Calculated properties

At the PET-OMAD-S+D3(BJ) (machine-learned potential) level, Ga8TeSe4S3 (P3m1) shows a formation energy of -0.54 eV/atom.

According to r²SCAN, intermetallic Ni2In (P-3m1, trigonal) has a formation energy of -0.05 eV/atom.

At the mBEEF level, Ga2InNAs2 (Imm2, orthorhombic) shows a formation energy of -0.15 eV/atom.

At the AM05 level, nickel titanium germanide (NiTi2Ge2) (C2/m, monoclinic) (remark: doubtful: it includes the strain energy of another functional's geometry) shows a formation energy of -0.66 eV/atom.

At the PBEsol level, intermetallic NbMo5Ir2 (P-4m2, tetragonal) shows a formation energy of -0.16 eV/atom.

At the LDA level, GaIn4P3As2 (Imm2, orthorhombic) shows a formation energy of -0.24 eV/atom.

According to r²SCAN, ScInGe2O7 (C2/m, monoclinic) (remark: doubtful: it includes the strain energy of another functional's geometry) has a formation energy of -2.33 eV/atom.

At the PET-OMat-S (machine-learned potential) level, intermetallic ZrNi2In3 (P6/mmm, hexagonal) shows a formation energy of 0.00 eV/atom.